{"formula": "AuCu3Sn4", "sg": "C2/m", "case": "-0.75% biaxial strain in the (001) plane", "xc": "PBEsol", "longest Sn bond length in the first coordination shell [Å]": 2.799}
{"formula": "Sn3GeO8", "sg": "C2/m", "case": "-3% uniaxial strain along [100]", "xc": "PBE", "longest Sn bond length in the first coordination shell [Å]": 2.110, "average strain perpendicular to the loading direction [%]": 1.014}
{"formula": "Au3Cu3Sn2", "sg": "Amm2", "xc": "PBEsol", "longest Sn bond length in the first coordination shell [Å]": 3.088}
{"formula": "Zn4SnGeSi2N8", "sg": "P1", "case": "-3% uniaxial strain along [100]", "xc": "PBE", "longest Sn bond length in the first coordination shell [Å]": 2.064, "average strain perpendicular to the loading direction [%]": 0.698}
{"formula": "SnSSe", "sg": "P21/m", "case": "+1.6% biaxial strain in the (100) plane", "xc": "PBE+D3(BJ)", "longest Sn bond length in the first coordination shell [Å]": 2.735, "relative change in the (100) interplanar spacing [%]": -1.894}
{"formula": "SnSiGeO6", "sg": "P1", "case": "+0.8% biaxial strain in the (010) plane", "xc": "PBEsol", "longest Sn bond length in the first coordination shell [Å]": 1.950, "relative change in the (010) interplanar spacing [%]": -0.764}
{"formula": "PbSn3O4", "sg": "Cm", "case": "at 0.5 GPa", "xc": "rev-vdW-DF2", "longest Sn bond length in the first coordination shell [Å]": 2.473, "relative change in volume ΔV/V_0 [%]": -1.789}
{"formula": "Ni3Cu3Sn2", "sg": "Pm", "case": "-1.5% biaxial strain in the (001) plane", "xc": "PBE", "longest Sn bond length in the first coordination shell [Å]": 2.786, "relative change in the (001) interplanar spacing [%]": 1.800}
{"formula": "Sn2GeSi", "sg": "C2/m", "case": "+3% biaxial strain in the (100) plane", "xc": "PBE", "longest Sn bond length in the first coordination shell [Å]": 2.921, "relative change in the (100) interplanar spacing [%]": -1.236}
{"formula": "Si4CSn3", "sg": "Pm", "case": "+1% uniaxial strain along [010]", "xc": "r²SCAN", "longest Sn bond length in the first coordination shell [Å]": 2.771, "average strain perpendicular to the loading direction [%]": -0.237}
{"formula": "SnSi2Ge3", "sg": "Imm2", "xc": "PBE", "longest Sn bond length in the first coordination shell [Å]": 2.674}
{"formula": "Pt3Zn3Sn2", "sg": "Pmm2", "case": "+1% biaxial strain in the (010) plane", "xc": "PBEsol", "longest Sn bond length in the first coordination shell [Å]": 3.300, "relative change in the (010) interplanar spacing [%]": -1.118}